We ran r2SCAN+rVV10 on rhombohedral SnSb2Te4 (space group No. 166) and found that its enthalpy of formation is -0.18 eV/atom. As measured, it has a formation enthalpy of -140.4 kJ/mol (298 K, EMF).

When the (130) surface plane of orthorhombic BaCu3Al2 (space group No. 65) is calculated with r2SCAN, the surface energy is 0.73 J m-2.